Computed values

1. Rb2BaSn2Se4 [C2/m], P substituting for Se (6-fold site), 1 in 12: PBEsol ΔE_sub 1.76 eV
2. strontium nickel tin germanide (SrNiSnGe2) [I4mm], neutral antisite tin on the germanium sublattice, 25-atom supercell, referenced to the pure elements: PBEsol ΔE_f 0.12 eV
3. Ga5P3As2 [C2], (100) surface, 4.4 Å film: r²SCAN ionization potential (IP) 4.92 eV
4. InAl3As3Sb [R3m]: HSE06 volume 25.8 Å^3/atom
5. In3PSb2 [Cm], (010) face, 6.7 Å thin film: optPBE-vdW ionization potential (IP) 4.82 eV
6. Mg2TiAu3 intermetallic [P4/mmm], (101) face, 6.0 Å thin film: PBEsol computed energy gap 0.00 eV
7. MnCo intermetallic [Pmma], (100) face, 7.8 Å thin film: v2-sregTM WF 5.33 eV
8. BiAsSe [Pnma], tellurium-for-arsenic substitution, 1 of 8 replaced: MS1 density of states within about 0.4 eV of the Fermi energy 0.193 states/eV per atom
9. Zn2Ga3AlIn2 intermetallic [C2/m]: r²SCAN volume 18.8 Å^3/atom
10. PtAu3 intermetallic [P-6m2], (11-20) face, 4.2 Å thin film: r²SCAN specific surface energy 1.35 J/m^2
11. BaMgZn2Ga2 intermetallic [P-3m1], aluminum-for-zinc substitution, 1 of 18 replaced: PBEsol density of states within about 0.4 eV of the Fermi energy 0.437 states/eV per atom
12. BiCaS2Cl [C2/m], (100) face, 19.7 Å thin film: r²SCAN EA 4.04 eV
13. Ca2CoO3 [Immm]: PBEsol (remark: doubtful) unit-cell edge length c 12.07 Å
14. vanadium nitride (V3N2) [R-3c], neutral nitrogen-site vacancy, simulation box of 40 atoms: r2SCAN+rVV10 density of states within about 0.4 eV of the Fermi energy 0.631 states/eV per atom
15. Nb4Ni intermetallic [Fmmm], (010) face, 4.3 Å thin film: SOGGA computed energy gap 0.00 eV
16. YPd2Zn4 intermetallic [P42/mnm], (100) face, 3.7 Å thin film: HISS computed energy gap 0.00 eV